intermetallic LuCoSn (space group Pnma) by DFT (r2SCAN) → average spin moment per Co atom including induced moments 1.21 μB
GaV2S4 (space group Imm2) by DFT (r2SCAN) → average spin moment per V atom including induced moments 0.65 μB
AgCl2 (space group C2/m) by r2SCAN+rVV10 → average spin moment per Ag atom including induced moments 0.90 μB
Sr2AuRhO6 (strontium gold rhodium oxide) (space group C2/m) by DFT (r2SCAN) → average spin moment per Rh atom including induced moments 2 μB